DFT results

Crystal  Symmetry  Method  Result
orthorhombic Bi₄O₄TeS  Cmmm, #65  MACE-MPA-0 (machine-learned potential)  Hill-averaged shear modulus GH 20.61 GPa; VRH-averaged elastic modulus E 57.34 GPa; highest Γ-point phonon frequency of the simulation cell 478.5 cm^-1; E_mix (ref. Bi₂O₂S and Bi₂O₂Te, both Pnnm) 27.38 meV per atom; VRH Poisson's ratio 0.391; polycrystalline P-wave velocity 3.546 km/s
BaMg5Au2  Immm  PET-OMAD-S (machine-learned potential)  Hill-averaged shear modulus GH 17.41 GPa; VRH-averaged elastic modulus E 45.68 GPa; VRH Poisson's ratio 0.312; polycrystalline P-wave velocity 3.368 km/s; polycrystalline transverse sound velocity 1.762 km/s; Debye temperature from elastic wave velocities 203.0 K